DFT results

## orthorhombic tantalum rhenium selenide Ta3ReSe8 (Imm2, #44), As_Se (site 3 of 4), 6.25% As doping
r²SCAN+rVV10 results
cell parameter a: 3.404 Å
cell parameter along the b axis: 25.76 Å
length of lattice vector c: 5.881 Å
average bond length at the dopant site (3 nearest neighbors): 2.559 Å
change in average atomic volume: -0.342 %

## L21 NbCo2Ga(110) surface, 8.3 Å thin film
BEEF-vdW results
remark: doubtful: it includes the strain energy of another functional's geometry
γ_surf: 2.09 J/m^2

## orthorhombic ScNi4Ga intermetallic (Cmmm, #65)
r²SCAN+rVV10 results
density of electronic states g(E) within roughly 0.4 eV on either side of the Fermi level: 0.649 states/eV per atom

## rhombohedral tantalum titanium carbide Ta2Ti3C5 (R-3m, #166), Ge_C (next to 6 Ti), sublattice concentration 1/20
r²SCAN results
cell parameter a: 3.136 Å
length of lattice vector c: 38.25 Å
average bond length at the dopant site (6 nearest neighbors): 2.361 Å
change in average atomic volume: 2.823 %